{"compound": "Al2PBi", "space_group": "No. 166", "system": "in the unit cell of Al2PSb", "method": "DFT (PBEsol)", "mean distance to the closest neighbouring atom [angstrom]": 2.597, "mean distance d_avg of the 6 nearest atoms from the Bi site [angstrom]": 2.910}